Calculated properties

Compound  System  Functional  Length of the shortest adsorbate-to-surface C-Ru bond [Å]
acetylacetone (enol) adsorbed on bare Ru(0001)  coverage 0.99 per nm², intact  vdW-DF2  2.23